## AuCu₃O₂ in P2
r²SCAN results
mean distance from the Au site to its 2 nearest neighbours: 2.055 Å

## Au₃In₂GaO₆ in C2/m
r²SCAN results
mean distance from the Au site to its 2 nearest neighbours: 2.062 Å